Computed values

monoclinic HfO2 (space group P21/c), Ca on Hf's site next to Sn on Hf's site, charge -1, spin 1/2, about C1 symmetry, nucleus: O with 1 O at 2.16 Å and 3 Hf at 2.16 to 2.18 Å, 2.16 Å from the atom with the most spin; r2SCAN on HSE06 geometries (remark: this charge is never the stable one); ¹⁷O NQCC -7.22 MHz; N↑ − N↓ in the atom's Voronoi cell 0.474 electrons
ordered Hf0.5Zr0.5O2 (space group Pc), La_Zr-V_O, polar orthorhombic phase, Hf and Zr in alternate (001) planes, charge 0, spin 1/2, on the O site with 1 Hf and 2 Zr at a mean 2.11 Å, about C1 symmetry, nucleus: O with 2 Zr at 2.05 to 2.28 Å and 2 Hf at 2.13 to 2.25 Å, 5.48 Å from the atom with the most spin; r2SCAN on HSE06 geometries; ¹⁷O NQCC -1.10 MHz; N↑ − N↓ in the atom's Voronoi cell 0.011 electrons
α-Al2O3 (space group R-3c), Ta on Al's site, charge +1, spin 1/2, about C1 symmetry, nucleus: O with 3 Al at 1.86 to 2.04 Å and 1 Ta at 2.09 Å, 2.09 Å from the atom with the most spin; r2SCAN on HSE06 geometries; ¹⁷O NQCC 2.64 MHz; N↑ − N↓ in the atom's Voronoi cell 0.046 electrons